Simulation summary

At the LDA level, Mg4ZnIn5 in No. 2 shows a density of states within about 0.4 eV of the Fermi level of 0.390 states/eV per atom.
According to SCAN+rVV10, CuAgBiF8 in Cm (remark: doubtful: so small a gap may close between the k-points) has a computed band gap of 0.0 eV.
According to HSE06, Y6AsSe5 in C2/m has a density of states within about 0.4 eV of the Fermi level of 0.386 states/eV per atom.
According to PBEsol, a neutral Y vacancy in YGaGe in P3m1 (24-atom cell, from the pure elements) has a formation energy of 3.1 eV.